Calculated properties

Formula, Space group, Case, Method, Remark, Result
aluminum nitride, -, Pt_i, DD-RSH-CAM, a lower state may be missing; this method missed its lab check on levels, "zero-phonon line for electron capture in charge state +1 4.01 eV; dFC (electron capture, initial charge state +1) 1.12 eV; mean phonon energy Eph for capture of an electron by the +1 charge state 67 meV; classical energy barrier to non-radiative electron capture by the defect in charge state +1 1.86 eV; Eem (radiative e⁻ capture, initial charge +1) 2.89 eV; 300 K emission peak width (FWHM) for capture of a CBM electron by the +1 charge state 0.70 eV"
3C-silicon carbide, "F-43m, No. 216", Ca_Si, DD-RSH-CAM, a charge may not be stable, "ZPL energy for hole capture by the -1 charge state 1.43 eV; Franck-Condon shift dFC for capture of a hole by a center of charge -1 0.43 eV; average phonon energy for hole capture in charge state -1 60 meV; Huang–Rhys factor S (lower bound, hole capture, q = -1) 7.2; classical nonradiative hole-trapping barrier (defect charge -1 before capture) 0.57 eV; peak emission energy Eem for hole capture at charge -1 (if radiative) 1.00 eV"
2H-WS2, P63/mmc, interstitial P, DD-RSH-CAM, a lower state may be missing; this method missed its lab check on levels, "zero-phonon line for electron capture in charge state 0 1.42 eV; dFC (electron capture, initial charge state 0) 0.08 eV; mean phonon energy Eph for capture of an electron by the 0 charge state 37 meV; lower-bound Huang-Rhys factor for capture of an electron by the defect with charge 0 2.0; classical energy barrier to non-radiative electron capture by the defect in charge state 0 5.99 eV; Eem (radiative e⁻ capture, initial charge 0) 1.34 eV"
alpha-quartz SiO2, P3221, N on O's site, DD-RSH-CAM, this method missed its lab check on levels, "ZPL energy for hole capture by the -1 charge state 6.03 eV; Franck-Condon shift dFC for capture of a hole by a center of charge -1 1.39 eV; average phonon energy for hole capture in charge state -1 114 meV; Huang–Rhys factor S (lower bound, hole capture, q = -1) 12.1; classical nonradiative hole-trapping barrier (defect charge -1 before capture) 3.89 eV; peak emission energy Eem for hole capture at charge -1 (if radiative) 4.64 eV"